Simulation summary

ordered InP0.5As0.5 (No. 156), neutral In interstitial, 32-atom cell
functional: DFT-PBE
displacement d_max of the most displaced host atom: 0.267 Å

Co (No. 225), neutral interstitial C atom, 27-atom cell
functional: DFT-PBEsol
displacement d_max of the most displaced host atom: 0.098 Å

ordered Ge0.375Si0.625 (No. 160), neutral interstitial O atom, 32-atom cell
functional: DFT-PBE
displacement d_max of the most displaced host atom: 0.449 Å

Sn3SeTe2 (No. 164), neutral Se interstitial, 24-atom cell
functional: DFT-PBEsol
displacement d_max of the most displaced host atom: 1.114 Å

GeSi3C3Sn (No. 156), neutral interstitial H atom, 32-atom cell
functional: DFT-PBEsol
displacement d_max of the most displaced host atom: 0.240 Å

molybdenite (MoS2) (No. 194), neutral interstitial Li atom, 24-atom cell
functional: rev-vdW-DF2
displacement d_max of the most displaced host atom: 0.093 Å

AlGaIn4As6 (No. 1), neutral Al interstitial, 24-atom cell
functional: DFT (LDA)
displacement d_max of the most displaced host atom: 2.726 Å

Al3CuNiIr (No. 99), neutral interstitial O atom, 24-atom cell
functional: DFT-PBE
displacement d_max of the most displaced host atom: 0.509 Å

CuBaP (No. 194), neutral interstitial H atom, 24-atom cell
functional: DFT (LDA)
displacement d_max of the most displaced host atom: 0.131 Å

HfCrCuSe4 (No. 10), neutral Se interstitial, 28-atom cell
functional: DFT-PBEsol
displacement d_max of the most displaced host atom: 0.233 Å

ordered MoSe1.5Te0.5 (No. 156), neutral interstitial H atom, 24-atom cell
functional: PBE+D3(BJ)
displacement d_max of the most displaced host atom: 0.041 Å

CdMgSSe (R3m), neutral H interstitial, 28-atom cell
functional: DFT-PBEsol
displacement d_max of the most displaced host atom: 0.410 Å